Computed values

- Si(111):H (1 H per top Si), etch step (*Si)GeH2(OH) + HF(g) + H2O(g) → *SiH + GeH2F(OH)(g) + H2O(g) (HF breaking the last Ge-Si back bond, with H2O as the proton's relay), A_cell = 1.15 nm²: RPBE//r2SCAN+rVV10 (remark: r2SCAN+rVV10 missed its lab check on barriers; a higher saddle may lie on the way; a lower path may exist; the reference surface relaxed to a lower form; the saddle covers only part of the step) activation barrier (from the adsorbed state) 1.91 eV, transition-state energy (relative to the separated reactants) 1.40 eV, reverse barrier (from the adsorbed products) 1.79 eV
- SiH2I2 adsorbed on Si-terminated NbSi2(10-12) precovered with 5.2 I per nm², 1.53 nm² cell: optB88-vdW//rev-vdW-DF2 (remark: the same calculation in rev-vdW-DF2 missed its lab check on clean surfaces; the surface itself rearranges; an adsorbate has partly split; an adsorbed state may be short-lived; it may split as it lands; it binds differently on the clean surface) change in adsorption energy from the clean surface (positive if weaker) 0.67 eV
- tantalum monocarbide (TaC) (Fm-3m, cubic), dissolved Sb, chemical potentials bounded by the elemental phases or spontaneous vacancy formation, competing compounds not considered: r2SCAN (remark: this method missed its lab check; may not be converged with the cell's size; this route is in doubt) equilibrium activation energy of diffusion by C vacancies, from its most stable site (Ta-rich) 5.83 eV, equilibrium activation energy of diffusion by C vacancies, from its most stable site (C-rich) 7.72 eV
- amorphous Ga-Zn oxide (Ga:Zn = 2:1), Zn atom (with a share of the trapped electrons; neighbours O at 1.96, 2.00 and 2.05 Å; nearest metal Ga at 2.49 Å; 1.58 Å from the defect) at an O vacancy (charge 0; the missing O was bonded to 2 Ga and 1 Zn; nearest metals Ga at 1.5 Å, Ga at 1.6 Å, Zn at 1.6 Å, Zn at 3.7 Å and Ga at 3.8 Å): LAK ΔSCF on r2SCAN geometries (remark: not checked against measurements; a learned potential made the glass) core-level Zn 2p binding-energy shift (relative to its element's mean in the defect-free film) 0.37 eV
- complexation reaction [MoO(OH)3(H2O)] + C2H4O2 → [MoO(C2H3O2)(OH)2(H2O)2] in water, ligand, in any protonation state: acetate: PBE0-D3(BJ)/SMD//B3LYP-D4 with 12 explicit outer waters (remark: not checked against measurements, and ωB97M-V/SMD's mean absolute error on binding constants is 2.5 log units) log10 of the equilibrium constant at 25 °C 1.5
- surface reaction Zn(C2H5)(ads) + H(ads) → Zn(ads) + C2H6(ads) on Pt(111): optB88-vdW//rev-vdW-DF2 (remark: this method puts whole depositions too far uphill) reaction energy (each species adsorbed separately) -0.22 eV
- baddeleyite-type hafnia, lanthanum-copper pair (La_{Hf}–Cu_{i}), charge +1, spin 1/2, about C1 symmetry, nucleus: Hf with 7 O at 2.05 to 2.23 Å and 1 Cu at 2.56 Å, 2.56 Å from the atom with the most spin: HSE06 net spin on the atom (in its Voronoi cell) -0.006 electrons, net d spin on the atom (in its PAW sphere) -0.005 electrons
- gas-phase oxidative addition Ir(hfac)(CO)2 + N2H4 → Ir(hfac)(NH2)2(CO)2, hfac: hexafluoroacetylacetonate: ωB97M-V//ωB97X-D3(BJ) (remark: this method missed its lab check on transition metals' reaction enthalpies) reaction enthalpy at 298 K -38.4 kJ/mol, Gibbs energy of reaction at 100 °C and 1 bar 21.6 kJ/mol, Gibbs energy of reaction at 200 °C and 1 bar 37.6 kJ/mol, Gibbs energy of reaction at 300 °C and 1 bar 53.2 kJ/mol, Gibbs energy of reaction at 400 °C and 1 bar 68.4 kJ/mol
- the product complex of the gas-phase protolysis Rh(CH2CHCHCH2)Cp + HCl → Rh(CH2CHCHCH2)Cl + CpH, singlet: ωB97X-D3(BJ) H-C distance (bond that the reaction forms) 1.10 Å, H-C Mayer bond order (bond that the reaction forms) 0.94
- β-gallium(III) oxide (C2/m, monoclinic), lithium-sulfur pair (LiGa–SO), charge +1, spin 1/2, on the Ga site with 4 O at a mean 1.84 Å and the O site with 3 Ga at a mean 1.91 Å, about C1 symmetry, nucleus: O with 3 Ga at 1.84 to 1.90 Å, 3.22 Å from the atom with the most spin: r2SCAN on HSE06 geometries (remark: this charge is never the stable one) quadrupole coupling eQVzz/h of ¹⁷O 7.11 MHz, net spin on the atom (in its Voronoi cell) 0.024 electrons
- Ru grain-boundary diffusion in fcc Rh along the Σ5 (310)[001] symmetric tilt boundary: RPBE (remark: the same calculation in r2SCAN missed its lab check) migration barrier of the pair of substitutional Ru and a vacancy on Rh sites (along [001]) 0.92 eV, migration barrier of the pair of substitutional Ru and a vacancy on Rh sites (along [1-30]) 1.01 eV, migration barrier of the Ru interstitial or interstitialcy (along [001]) 0.32 eV
- reaction Al(CH3)2Cl* → Al(CH3)Cl* + CH3* on Al-terminated RuAl(100) precovered with 2.5 acac per nm², 1.61 nm² cell, acac: acetylacetonate: harmonic transition-state theory on r2SCAN+rVV10//rev-vdW-DF2 (remark: the same calculation in rev-vdW-DF2 missed its lab check on clean surfaces' barriers; the saddle has no imaginary mode on a rigid slab; may be too fast, as any rise to the separated fragments isn't counted) log10 of the forward rate constant in s⁻¹ (200 °C) -0.1, log10 of the forward rate constant in s⁻¹ (300 °C) 2.0, log10 of the forward rate constant in s⁻¹ (400 °C) 3.4
- C_O near the a-Al2O3/a-InGaZnO4 interface, distance from interface 1 into the amorphous InGaZnO4: 6.9 Å: HISS (remark: one site in one model; shallow levels aren't counted; includes a wider rearrangement of the stack) stable charge across the gap of amorphous InGaZnO4 6 e
- hexagonal lanthana (P-3m1, trigonal), substitutional zinc on the lanthanum site (ZnLa), charge +1, spin 1, about Cs symmetry, nucleus: La with 7 O at 2.35 to 2.81 Å, 2.76 Å from the atom with the most spin, mean of 2 alike: PBEsol on HSE06 geometries (remark: a lower, rearranged state exists) net spin on the atom (in its Voronoi cell) -0.005 electrons
- one F atom on suspended single-layer 1H-MoS2 with one upper-face S replaced by O: HSE06-D3(BJ) on r2SCAN+rVV10 geometries (remark: barely checked against measurements) energy relative to an adatom on the pristine sheet (at its deepest site) -0.01 eV
- IGZO (InGaZnO4) (P2/m, monoclinic), silicon-vacancy pair (SiGa–VGa), cation-ordered cell, M = 1 μB at charge -1, M = 0 μB at charge -2, metastable structure in charge state -1: HISS (remark: one charge is never the lowest (negative U); such barriers missed their lab check, and real ones can be far lower) classical capture barrier from the configuration-coordinate curves (electron capture at charge -1) 0.09 eV, Marcus capture barrier (electron capture at charge -1) 0.14 eV, Marcus capture barrier (hole capture at charge -2) 0.07 eV
- the gas-phase dissociation Mn(OH)(hfac)⁻ → Mn(hfac)⁻ + OH, hfac: hexafluoroacetylacetonato: ωB97M-V//ωB97X-D3(BJ) (remark: not checked against measurements; spin-contaminated) dissociation energy at 0 K 4.51 eV
- CH3OH adsorbed on Mo(110) precovered with 2.9 (CH3)3CN per nm², 1.75 nm² cell: optB88-vdW//rev-vdW-DF2 (remark: the same calculation in rev-vdW-DF2 missed its lab check on clean surfaces) adsorption energy (negative if bound) -0.55 eV
- aqueous conversion of [Ge(C3H2O4)(H2O)] (trigonal pyramidal, singlet, ligand bound by 2 carboxyl O) to [Ge(C3H2O4)(H2O)2] (seesaw, singlet, ligand bound by 2 carboxyl O), balanced by liquid water; ligand, in any protonation state: malonate: ωB97M-V/SMD//B3LYP-D4 with no outer waters (remark: not checked against measurements) standard Gibbs energy change at 25 °C 8.6 kJ/mol
- hydroxylated α-Al2O3(0001) with a bridging OH density of 15.3 nm⁻², band of the Hf-O stretch of OH bonded to Hf (one mode per cell) at the reacting site after the step O-H* + O-Hf(OH)3* → (O)2Hf(OH)2* + H2O (earlier: HfCl4 binds at O-H and loses Cl as HCl, then H2O replaces the grafted group's Cl with OH, releasing HCl (three times)), 1.4 nm² per periodic cell: PBEsol (remark: such values missed their lab check in r2SCAN+rVV10; the product may have lower forms) harmonic wavenumber 616 cm-1
- boron nitride (BN) (F-43m, cubic), recoiling N atom, struck atom coordinated to 4 B, 184 atoms per cell, 0 K, momentum transfer along [-0.08 -1 -0.75], 33° off the direction to a bonded atom, N lying 2.5 Å downrange at a lateral offset of 0.4 Å: r2SCAN molecular dynamics (remark: not checked against measurements; from the kinematics of one head-on collision with a free atom) minimum Xe ion energy to give the threshold recoil (for any lasting damage) 89.3 eV, minimum electron energy to give the threshold recoil (for any lasting damage) 170 keV
- bare (111)-oriented iridium surface, C atom (in C4H10AlO; bonded to 3 H and C; one of 2 alike) of the adsorbed product of the step AlMe2(OiPr) → AlMe(OiPr)* + Me*, 0.98 nm⁻² coverage: r2SCAN+rVV10 (remark: the product may have lower forms) shortest bond length C-H 1.09 Å, longest bond length C-H 1.10 Å, bond length C-C 1.51 Å, height above the adsorbate-free surface's top heavy atom 3.6 Å
- MeOH adsorbed on β-Si3N4(0001) with 6.0 Cl and 6.0 NH per nm², intact molecule, surface coverage 0.67 nm^-2: r2SCAN+rVV10 shortest nonbonded distance from adsorbate H to surface Cl 2.74 Å, largest change in C-H bond length on adsorption 0.007 Å, largest change in O-H bond length on adsorption 0.002 Å, largest change in C-O bond length on adsorption 0.001 Å
- amorphous In-Ga-Zn oxide (In:Ga:Zn = 4:2:3), O atom (bonded to 2 In and 2 Zn; 3.15 Å from the defect) at an O vacancy holding one H (charge -1; as H on metal; the missing O was bonded to 3 In and 1 Zn; nearest metals In at 2.0 Å, In at 2.0 Å, Zn at 2.3 Å, In at 2.7 Å and Zn at 3.2 Å): HSE06 on r2SCAN geometries (remark: such values missed their lab check; a learned potential made the glass; it may ionize in a larger cell; metals trap two of the electrons, and in HSE06 such forms are almost never as stable as charge +1) quadrupole coupling C_Q of ¹⁷O 2.43 MHz
- unpassivated (10-10) face of wurtzite ZnO, ordered monolayer of the amine C18H39N (R-NH2 → RNH2*, R = octadecyl), 2.98 molecules per square nanometre, with 1 in the computational cell: rev-vdW-DF2 number of gauche bonds in the tails 0 per cell, mean number of bonds to the surface 1 per molecule, bond length from the molecule's N to the surface's Zn 2.06 Å
- ordered Sc0.125Al0.875N (Cm, monoclinic), substitutional calcium on the scandium site (CaSc), ordered phase of the alloy: r2SCAN Bader charge of the Ca atom (defect charge -1) 1.40 e
- rhodium aluminide (RhAl) (Pm-3m, cubic), vacancy-mediated migration of indium, substitutional on the Rh site, paired with a Rh vacancy, chemical potentials limited by the elemental phases or spontaneous vacancy formation, competing compounds neglected: optB86b-vdW on r2SCAN geometries (remark: the same calculation in r2SCAN missed its lab check; may not be converged with the cell's size; an upper bound; diffusion in real samples may be far faster) activation energy of diffusion with equilibrium vacancies (Rh-rich) 4.69 eV, activation energy of diffusion with equilibrium vacancies (Al-rich) 2.96 eV
- amorphous SiO2 bearing 4.1 silicon-bound CH3 groups per square nanometer, O atom (in a molecule with no bond to the surface; bonded to C and Hf) of intact adsorbed Hf(MeCp)2Me(OMe), 0.69 nm⁻² coverage: r2SCAN ΔSCF on r2SCAN+rVV10 geometries (remark: not checked against measurements; one small patch, and a learned potential made the glass) core-level O 1s binding-energy shift (relative to O bonded to C and Hf in gaseous Hf(MeCp)2Me(OMe)) -0.94 eV, initial-state part of the O 1s shift (relative to O bonded to C and Hf in gaseous Hf(MeCp)2Me(OMe)) -0.20 eV, final-state (screening) part of the O 1s shift (relative to O bonded to C and Hf in gaseous Hf(MeCp)2Me(OMe)) -0.74 eV
- pristine GaN(10-10), ordered monolayer of the sulfonic acid C12H26O3S (R-SO3H → RSO3* + H*, R = dodecyl, H* on a surface anion), 3.04 molecules per square nanometre, with 1 in the computational cell: rev-vdW-DF2 (remark: this kind of calculation missed its lab check; such changes were mostly too negative) change in work function on coating (the step in the vacuum level, with no band bending) -0.39 eV
- 2H-aluminum nitride, carbon-vacancy pair (CN–VAl), spin-polarized, total moment 1 μB at charge state -1 and 0 μB at charge state -2: HISS (remark: one charge is never the lowest (negative U); such values missed their lab check) vertical emission energy if radiative (electron capture at charge -1) 2.87 eV, vertical photoionization energy (electron release from charge -2) 4.54 eV, vertical emission energy if radiative (hole capture at charge -2) 2.08 eV, vertical photoionization energy (hole release from charge -1) 3.75 eV
- GaAs (F-43m), ordered alloy with Mn on 1 of 8 Ga sites, neutral Ga7MnAs8 cell of symmetry F-43m, in shear on (111) along [11-2], other stresses relaxed: r2SCAN strain normal to the plane (at 35.9% shear strain) -1.0 %, strain normal to the plane (at 36.8% shear strain) -1.0 %, strain normal to the plane (at 38.5% shear strain) -1.0 %
- non-polar orthorhombic (Pbcn) HfO2 with Sr on 3.12% of the cation sites and W on 3.12% of the cation sites, stress-free, one quasi-random Hf30SrWO64 cell: r2SCAN (remark: not checked against measurements) energy relative to the polar Pca21 phase 5.1 meV per formula unit